First-principles data

crystal	symmetry	system	method	result
K3Cu3P2	R-3m	P = 4 GPa	WC	lowest optical phonon at the zone centre (negative if imaginary) 105.1 cm⁻¹
GaBNSb	P3m1	+3.6% biaxial (0001) strain at constant perpendicular cell length	rSCAN	density of states within about 0.2 eV of the Fermi level 0.132 states/eV per atom